Computed values

compound  case  functional  remark  result
Ru (0001), bare  reaction Ru(tmm)(CO)3 → Ru(tmm)(CO)3* (between the inhibitors; Ru(tmm)(CO)3 = tricarbonyl(trimethylenemethane)ruthenium) at a full inhibitor layer of isopropanol (bound by iPrOH → C3H7O* + ½ H2; 3.8 per nm²), at a gas pressure of 10 Pa, in a 1.57 nm² simulation cell  transition-state theory on optB88-vdW//r²SCAN+rVV10  not checked against measurements; from a constrained structure, not a true saddle; other bonds change too; the top may be a constrained point on the way into the layer; with estimated vibrations  log10 of the net rate per site in s⁻¹ at 150 °C, ignoring competing reactions -11.1; log10 of the net rate per site in s⁻¹ at 250 °C, ignoring competing reactions -9.2; log10 of the net rate per site in s⁻¹ at 350 °C, ignoring competing reactions -7.8
a-TiO2 (4.1 OH/nm²)  reaction Mo(cht)(CO)3 → Mo(cht)(CO)2* + CO (Mo(cht)(CO)3 = tricarbonyl(cycloheptatriene)molybdenum), at a gas pressure of 10 Pa, in a 1.46 nm² simulation cell  transition-state theory on HSE06-D3(BJ)//r²SCAN+rVV10  r2SCAN+rVV10 missed its lab check on sticking probabilities; one patch of a glass that a learned potential made; with estimated vibrations  log10 of the net rate per site in s⁻¹ at 150 °C, ignoring competing reactions -8.4; log10 of the net rate per site in s⁻¹ at 250 °C, ignoring competing reactions -7.0; log10 of the net rate per site in s⁻¹ at 350 °C, ignoring competing reactions -6.2; log10 of the net rate per site in s⁻¹ at 450 °C, ignoring competing reactions -5.5
W (110), bare  reaction [C4H7O]* + Ru(EtCp)2 → EtCp* + [C4H7O]Ru(EtCp)* (Ru(EtCp)2 = bis(ethylcyclopentadienyl)ruthenium) at a full inhibitor layer of butanal (bound by butanal → C4H7O* + ½ H2; 4.0 per nm²), at a gas pressure of 10 Pa, in a 1.48 nm² simulation cell  transition-state theory on optB88-vdW//r²SCAN+rVV10  not checked against measurements; from a constrained structure, not a true saddle; the final products' energy is unknown; with estimated vibrations  log10 of the net rate per site in s⁻¹ at 150 °C, ignoring competing reactions -56.9; log10 of the net rate per site in s⁻¹ at 250 °C, ignoring competing reactions -46.4; log10 of the net rate per site in s⁻¹ at 350 °C, ignoring competing reactions -39.2
clean TiN(100)  reaction Mo(cht)(CO)3 → C10H7MoO3* + H* (by C-H scission, on the surface's metal atoms; Mo(cht)(CO)3 = tricarbonyl(cycloheptatriene)molybdenum) at a full inhibitor layer of butylphosphonic acid (bound by BuPO3H2 → PC4H10O3* + ½ H2; 5.6 per nm²), at a gas pressure of 10 Pa, in a 1.78 nm² simulation cell  transition-state theory on r²SCAN+rVV10  not checked against measurements; a surface atom is drawn up, over an unknown barrier; from a constrained structure, not a true saddle; its electronic state is in doubt; the final products' energy is unknown; with estimated vibrations  log10 of the net rate per site in s⁻¹ at 150 °C, ignoring competing reactions -113.9; log10 of the net rate per site in s⁻¹ at 250 °C, ignoring competing reactions -92.8; log10 of the net rate per site in s⁻¹ at 350 °C, ignoring competing reactions -78.4
amorphous Si3N4 with 4.3 NH2 and 4.3 NH per nm²  reaction N-H* + MoO2Cl2 → N-MoO2Cl* + HCl at a full inhibitor layer of hexafluoroacetylacetone (enol) (bound by Hhfac + NH2* → C5HO2F6* + NH3; 1.7 per nm²), 1.16 nm² cell, gas at 10 Pa  transition-state theory on optB88-vdW//r²SCAN+rVV10  not checked against measurements; its edge-sharing tetrahedra may be unusually reactive; one patch of a glass that a learned potential made; the slab has a lower form; with estimated vibrations  log10 of the net rate per site in s⁻¹ at 250 °C, ignoring competing reactions -6.0; log10 of the net rate per site in s⁻¹ at 400 °C, ignoring competing reactions -4.9; log10 of the net rate per site in s⁻¹ at 550 °C, ignoring competing reactions -4.2
methyl-functionalized amorphous SiO2 (model of SiOCH) with 2.8 Si-CH3/nm² and 1.4 OH/nm²  reaction MoOF4 → MoOF3* + F* (opening one of the surface's Si-O bonds), at a gas pressure of 10 Pa, in a 1.45 nm² simulation cell  transition-state theory on optB88-vdW//r²SCAN+rVV10  r2SCAN+rVV10 missed its lab check on sticking probabilities; a higher saddle may lie on the way; one patch of a glass that a learned potential made; the product can fall back, so it assumes a further step that takes 1 s; the slab may have a lower form; with estimated vibrations  log10 of the net rate per site in s⁻¹ at 150 °C, ignoring competing reactions -12.4; log10 of the net rate per site in s⁻¹ at 250 °C, ignoring competing reactions -12.7; log10 of the net rate per site in s⁻¹ at 350 °C, ignoring competing reactions -12.8; log10 of the net rate per site in s⁻¹ at 450 °C, ignoring competing reactions -13.0
hydroxylated monoclinic HfO2(-111) surface with 2.3 terminal and 2.3 bridging OH groups per nm²  reaction Hf(NMe2)4 → HfC6H18N3* + C2H6N(H)* (in which the surface's O-H bond parts, with what it took from the surface in brackets; Hf(NMe2)4 = tetrakis(dimethylamido)hafnium), at a gas pressure of 10 Pa, in a 1.31 nm² simulation cell  transition-state theory on optB88-vdW//r²SCAN+rVV10  r2SCAN+rVV10 missed its lab check on sticking probabilities; with estimated vibrations  log10 of the net rate per site in s⁻¹ at 150 °C, ignoring competing reactions 1.2; log10 of the net rate per site in s⁻¹ at 250 °C, ignoring competing reactions 3.3; log10 of the net rate per site in s⁻¹ at 350 °C, ignoring competing reactions 3.9; log10 of the net rate per site in s⁻¹ at 450 °C, ignoring competing reactions 2.9
amorphous Si2N2O slab bearing NH2 (1.7 nm⁻²), OH (3.4 nm⁻²) and NH (3.4 nm⁻²)  reaction MoF6 → MoF5* + F* (opening one of the surface's Si-N bonds), at a gas pressure of 10 Pa, in a 1.18 nm² simulation cell  transition-state theory on HSE06-D3(BJ)//r²SCAN+rVV10  r2SCAN+rVV10 missed its lab check on sticking probabilities; a higher saddle may lie on the way; includes a surface proton's move; its edge-sharing tetrahedra may be unusually reactive; one patch of a glass that a learned potential made; the slab has a lower form; with estimated vibrations  log10 of the net rate per site in s⁻¹ at 150 °C, ignoring competing reactions -7.7; log10 of the net rate per site in s⁻¹ at 250 °C, ignoring competing reactions -6.5; log10 of the net rate per site in s⁻¹ at 350 °C, ignoring competing reactions -5.7; log10 of the net rate per site in s⁻¹ at 450 °C, ignoring competing reactions -5.1